First-principles data

formula & space group & method & remark & energy relative to the composition-weighted average of Ni$_2$Fe$_2$Co$_3$ and Ni$_2$Fe$_2$Pd$_3$ in their R3m forms [meV atom⁻¹] \\
\hline
Ni$_2$Fe$_2$Co$_2$Pd & Pm & r2SCAN meta-GGA & doubtful: it includes the strain energy of another functional's geometry & 29.33 \\